{"formula": "ScZr2NbC4", "sg": "R-3m", "case": "neutral V_{C}, under carbon-rich conditions", "xc": "r2SCAN meta-GGA", "formation energy E_f [eV]": 0.31}
{"formula": "palmierite-type strontium orthovanadate", "case": "neutral v_{V}, under vanadium-rich conditions", "xc": "r2SCAN meta-GGA", "formation energy E_f [eV]": 13.31}